DFT results

4H-carborundum in P6_3mc, chlorine-on-carbon substitution paired with a hydrogen interstitial defect, 4H polytype, charge +1, spin 1/2, on the quasi-cubic site of C, about C1 symmetry, nucleus: Cl with 4 Si at 2.21 to 2.51 Å, part of the defect, 2.51 Å from the atom with the most spin
functional: PBEsol on HSE06 geometries
remark: the isotropic part lacks core polarization; in a test radical the isotropic part was over 25% off the all-electron value
a_iso(³⁵Cl): 83.8 MHz
³⁵Cl dipolar hyperfine constant T (A∥ = a_iso + 2T): 1.90 MHz